Computed values

* low-density a-InGaZnO4 (ρ = 5.24 g/cm³), Ga atom (bonded to 4 O at 1.79 to 1.86 Å), pristine, quenched model 3: LAK on r2SCAN geometries (remark: such values missed their lab check; a learned potential made the glass) NQCC C_Q for Ga-71 -16.1 MHz